DFT results

formula, case, theory, remark, d_Cl-Al [Å], "length of the hydrogen bond accepted from nitrogen, measured between H and the acceptor [Å]", height above the topmost non-hydrogen atom of the adsorbate-free surface [Å]
AlN(0001) with 0.75 ML NH₂ and 0.25 ML NH₃ together capping every top Al atom, "Cl atom (bonded to Al; accepting an H bond from N; one of 3 alike) of intact adsorbed AlCl3, adsorbate coverage of 1.00 per nm²", r2SCAN+rVV10, the slab has an unscreened polarization field, 2.32, 2.11, 2.5